Calculated properties

We ran HSE06 hybrid DFT on Nb(PF$_{6}$)F$_{4}$ (space group P$\bar{1}$) and found that its computed smallest direct band-gap energy E$_{g}$,dir is 6.77 eV and its computed E$_{gap}$ with SO coupling is 6.77 eV. We ran r2SCAN+U shifted to the HSE06 gap on cubic CsVF$_{3}$ and found that its refractive index n (λ → ∞) is 1.60, its ε$_{inf}$ is 2.56, its optical constant n at 589 nm is 1.61, its ν$_{d}$ is 74, its absorption threshold for vertical transitions at α = 1 μm⁻¹ is 5.14 eV and its computed absorption onset relative to the band gap is 0.23 eV.